Computed values

formula & space group & case & functional & remark & result \\
\hline
ZrC & Fm-3m & In migration by the vacancy mechanism, on Zr's site, paired with a vacancy of Zr & optB86b-vdW on r²SCAN geometries & not checked against measurements; a lower path may be missing; activation energies built on it missed their lab check & migration barrier (in all three dimensions) 5.28 eV; top of the highest hop in which the guest moves (above the lowest guest-vacancy pair) 4.81 eV \\
MoC & P-6m2 & vacancy-assisted Ge migration, replacing carbon, with a carbon-site vacancy as its partner & PBEsol on r²SCAN geometries & not checked against measurements; activation energies built on it missed their lab check & migration barrier (within the (001) plane) 2.71 eV; upper bound on the migration barrier (in all three dimensions) 5.26 eV; top of the highest hop in which the guest moves (above the lowest guest-vacancy pair) 2.44 eV \\
zinc-blende InP & - & diffusion of the N_P-V_P complex, path: the lowest for long-range travel, charge -1 & DD-r²SCAN & - & migration barrier 2.07 eV \\
Ti₂AlC & P6₃/mmc & vacancy-assisted Cd migration, replacing aluminum, with an aluminum-site vacancy as its partner & PBEsol on r²SCAN geometries & not checked against measurements; activation energies built on it missed their lab check & migration barrier (within the (001) plane) 0.84 eV; top of the highest hop in which the guest moves (above the lowest guest-vacancy pair) 0.57 eV \\
W₂C & P-31m & migration of the Fe interstitial & PBEsol on r²SCAN geometries & not checked against measurements & migration barrier (within the (001) plane) 1.84 eV; migration barrier (in all three dimensions) 1.85 eV; solution energy at the highest saddle (against bulk Fe) 4.76 eV \\
V2AlC & P63/mmc & Mo migration by the interstitial mechanism & RPBE on r²SCAN geometries & not checked against measurements & migration barrier (within the (001) plane) 0.74 eV; upper bound on the migration barrier (in all three dimensions) 5.42 eV; solution energy at the highest saddle (against bulk Mo) 4.99 eV \\
diffusion of the pair of substitutional Cu and a vacancy on Ti sites along the Σ5 (210)[001] symmetric tilt grain boundary in rock-salt TiN & - & - & RPBE & not checked against measurements & migration barrier (along [001]) 2.56 eV \\
Si adatom on the WSi₂(112) surface terminated by Si atoms (bulk space group C11b) & - & outermost atoms shifted to the lowest-energy configuration found without enlarging the as-cut cell & r2SCAN & this method missed its lab check on pure metals' adatoms; this form of the face wouldn't be stable in equilibrium & migration barrier (along [11-1]) 0.82 eV; migration barrier (across [11-1]) 0.61 eV \\
HfC & Fm-3m & migration of the Ni interstitial & HSE06 on r²SCAN geometries & not checked against measurements; a hybrid on so coarse a k-mesh is unreliable in a metal & migration barrier (in all three dimensions) 1.32 eV \\
hcp Co & - & diffusion of the Pd_Co-V_Co complex, path: the lowest for long-range travel & PBEsol & - & migration barrier 1.05 eV \\
diffusion of the interstitial C along the coincidence interface of tetragonal MoSi2(110) with Ti-terminated TiN(111) & - & 4:9 lattice match, 0.1° rotation, strains of 0.9% and 0.6% in TiN & RPBE & the same calculation in r2SCAN missed its lab check; an idealized interface & migration barrier (along [-111]) 1.96 eV; migration barrier (in the plane, perpendicular to [-111]) 1.96 eV; migration barrier in the easiest direction minus the bulk's 1.60 eV; migration barrier in the easiest direction minus the bulk's, plus the segregation energy -1.71 eV \\
Au & Fm-3m & vacancy-assisted Li migration, replacing gold, with a gold-site vacancy as its partner & RPBE on r²SCAN geometries & not checked against measurements & migration barrier (in all three dimensions) 0.49 eV; top of the highest hop in which the guest moves (above the lowest guest-vacancy pair) 0.34 eV; solute-vacancy binding energy (positive if they attract) -0.03 eV \\